DFT results

Crystal & Symmetry & Method & Remark & Heat of formation [eV per atom] \\
\hline
NaLiTa2S4 & P-3m1 & PET-OMAD-S (machine-learned potential) & - & -1.3 \\
MgHgZnTe3 & Imm2, no. 44 & DFT (LDA) & - & -0.4 \\
RuCo4Al5 & P4/mmm, no. 123 & hybrid DFT (HSE06) & - & -0.5 \\
Ta2AgCo3Ni2 & Cmmm, no. 65 & MACE-MPA-0 (machine-learned potential) & - & -0.1 \\
CeZnGe & P63/mmc & DFT (r2SCAN) & doubtful & -0.7 \\
Hf2TiMoO8 & C2/m, no. 12 & DFT (PBEsol) & - & -3.0 \\
ScAgLiAl & F-43m, no. 216 & BEEF-vdW & - & -0.3 \\
Y2Ga2Ge2N & I4/mmm, no. 139 & DFT (PBEsol) & - & -0.6 \\
C10H8BI2N2 & P-1, no. 2 & BEEF-vdW & - & -0.1 \\
PbZn5S6 & P3m1 & SCAN & doubtful: it includes the strain energy of another functional's geometry & -0.8 \\
MoAu3 & R-3m, no. 166 & MACE-MPA-0 (machine-learned potential) & - & 0.2 \\
PbFe2Cl6 & P-31m, no. 162 & DFT (r2SCAN) & - & -1.1 \\
BaIr & Pnma, no. 62 & SCAN & doubtful: it includes the strain energy of another functional's geometry & -0.3 \\
WMoTe4 & Cmm2, no. 35 & rev-vdW-DF2 & - & -0.1 \\
PtBiSe & Pmn21, no. 31 & DFT (PBEsol) & - & -0.3 \\
Fe2Co2Sn & R-3m, no. 166 & DFT (PBEsol) & - & 0.0 \\